Hf2MoWO10 (Pm); r2SCAN; mixing energy relative to HfWO5 and HfMoO5 in the Pm structure 1.209 meV per atom